First-principles data

Within HSE06, monoclinic LiLu₂NbO₆ (No. 14) is found to have a formation energy from the elements of -3.14 eV atom⁻¹.
triclinic ordered P₂Br₃Cl₄ (No. 1) was studied in r2SCAN+D4, where its magnetic moment equals 0.00 μB per atom.
CsCl-type cesium bromide (No. 221) was studied in rev-vdW-DF2, where its crystal density equals 4.53 g/cm3. Measurements on it find a density of 4.44 g/cm³ (CsCl type, 293 K).
Within HSE06, monoclinic Li₃SbO₄ (lithium orthoantimonate) (No. 13) is found to have a theoretical band gap of 5.15 eV.
rhombohedral Bi₂SnTe₄ (No. 166) was studied in PBE, where its magnetic moment equals 0.00 μB per atom.
Within r2SCAN+U, monoclinic Mn₃O₅ (No. 15) is found to have a crystal density of 4.96 g/cm3 and a Fermi-level density of states of 0.229 per eV per atom.
Within r2SCAN+U, triclinic Na₂Ni₃RuO₈ (No. 2) is found to have a crystal density of 4.58 g/cm3.
Within r2SCAN, rhombohedral Ni₃AuAs₈ (No. 148) is found to have a magnetic moment of 0.00 μB per atom.